We ran SCAN on W3Au (Pm-3n) and found that its density of states within about 0.4 eV of the Fermi level is 0.632 states/eV per atom.

When SrNiRuGe2 (I-4m2) is calculated with LDA, the theoretical band gap is 0.00 eV.

When NdPt2Ge2 (I4/mmm) is calculated with PBEsol, the volume is 18.7 Å³ per atom.

We ran PET-OMat-S (machine-learned potential) on AuCuAgS2 (P4/mmm) (1 + 1 superlattice) and found that its volume is 20.0 Å³ per atom.

We ran PET-OMat-S (machine-learned potential) on LuScNAs (P2_1/m) (2/2 superlattice) and found that its bulk modulus is 117 GPa.

When RhPt2Ga2 (Cmmm) is calculated with PET-OMat-S (machine-learned potential), the volume is 15.3 Å³ per atom.

We ran MS-PBEl on GdScCu4 (Pmma) (1/1 superlattice) and found that its density of states within about 0.4 eV of the Fermi level is 0.640 states/eV per atom, its spin polarisation near the Fermi level is 2.23 % and its largest spin moment on one atom is 6.946 μB.

When Ti2RhAu3 (P4mm) is calculated with PET-OMat-S (machine-learned potential), the volume is 16.5 Å³ per atom.

We ran r2SCAN+D3(BJ)-ATM on ZrTiNb4Cd2 (P-4m2) (1/1 superlattice) and found that its formation energy is 0.11 eV per atom.

We ran HSE06 on U2SOTe2 (P-4m2) (1 + 1 superlattice) and found that its theoretical band gap is 0.00 eV.

When Zn2SiGeP2Sb2 (P1) (2 + 2 superlattice) is calculated with PBEsol, the formation energy is -0.08 eV per atom.

When Co3Ga (I4/mmm) is calculated with PBEsol, the formation energy is -0.10 eV per atom.

When a 2D form of LaFI2 (bilayer, 0° twist, I atop La) is calculated with HSE12, the electron affinity is 3.26 eV.

We ran r²SCAN on CoZnSn (Amm2) and found that its volume is 16.7 Å³ per atom.

When M-fergusonite LuNbO4 is calculated with r²SCAN, the formation energy is -3.48 eV per atom.

When Cd2TaN3 (Cmc2_1) is calculated with DD-PBE0, the theoretical band gap is 2.18 eV.